Formula	Symmetry	Case	Theory	Remark	Result
dimanganese nitride	P$\bar{3}$1m	neutral Mn vacancy, 27-atom host supercell, Mn-rich regime	r²SCAN	doubtful	E$_{form}$ 1.42 eV
Mg3Ni2In2	R-3m	neutral Ni-on-Mg antisite (14-fold site), 28-atom cell	r²SCAN	-	average displacement of first-nearest-neighbor atoms away from the defect site -0.078 Å; maximum host-atom displacement 0.177 Å
I$_2$La$_2$Pb	R$\bar{3}$m	neutral La vacancy, relative to the pure elements, supercell of 35 atoms	PET-OMat-S+D3(BJ) (machine-learned potential)	-	E$_{form}$ 3.64 eV
Fe$_6$Ni$_4$Pd$_3$Pt	P1	-	r²SCAN	-	net spin moment 1.59 μ_B/atom
SnGeSe4	C2/c	sheet, 1 layer	r²SCAN	doubtful: it includes the strain energy of another functional's geometry	E$_{form}$ -0.26 eV per atom
Pd$_5$Ti$_2$	C2/c	(001) facet, film thickness 10.6 Å	r²SCAN-L	-	mean density of states in a window of roughly ±0.2 eV centred on E$_F$ 0.719 states/eV per atom
CsI$_2$Li	P4/nmm	neutral I vacancy (6-fold site), 64-atom simulation cell	r²SCAN	-	average displacement of first-nearest-neighbor atoms away from the defect site -0.237 Å; maximum host-atom displacement 0.237 Å
V7Pt	Im-3m	Pd substituting for Pt, 1 in 4	r²SCAN	-	mean density of states in a window of roughly ±0.4 eV centred on E$_F$ 1.147 states/eV per atom